Computed values

(10$\bar{1}$0)-oriented CaPd$_{2}$Sn surface (space group P6$_{3}$/mmc, no. 194), 11.8 Å slab | HSE | work function: 3.50 eV
Rb$_{2}$FeH$_{4}$ (space group I4/mmm, no. 139) | MACE-MPA-0 (machine-learned potential) | formation enthalpy: 0.00 eV per atom
Sr$_{2}$LaNbN$_{4}$ (space group Pmn2$_{1}$, no. 31), La$_\text{i}$ (q = 0), 32-atom host supercell, chemical potentials taken from the elemental phases | MS2 (remark: doubtful: it includes the strain energy of another functional's geometry) | defect formation energy: 3.62 eV
Ba2GeBi5 (space group I4mm), neutral Ge vacancy, 32-atom cell, from the pure elements | GGA-PBEsol | defect formation energy: -0.10 eV
Y$_{2}$Pt$_{4}$InAl (space group P$\bar{3}$m1, no. 164) | HSE | density of states N(E) averaged over approximately E$_{F}$ ± 0.2 eV: 0.460 states/eV per atom
(110)-oriented Hf$_{5}$In$_{3}$ surface (space group P4/mmm, no. 123), 4.3 Å slab | r²SCAN | work function: 4.09 eV
Pt2Ni3B2 (space group C2/m), (110) surface, 8.4 Å film | HSE (remark: doubtful: it includes the strain energy of another functional's geometry) | specific surface energy: 2.57 J m⁻²
cotunnite-type MnF2 (space group Pnma) | HSE (remark: not the ground state) | theoretical largest eigenvalue gap in the neighborhood of the Fermi level: 4.746 eV | theoretical energy separation between the highest filled and lowest empty states: 4.746 eV | largest atomic spin magnetic moment: 4.667 Bohr magnetons; vs expt.: MnF2 (rutile, P42/mnm): band gap 9.0 eV, ordered moment 5 μB (for Mn)